Q: What does DFT (LDA) give for RbLiO (space group P4/nmm) (remark: without LO-TO splitting)?
A: The maximum zone-center phonon frequency (no LO-TO splitting) is 580 cm⁻¹.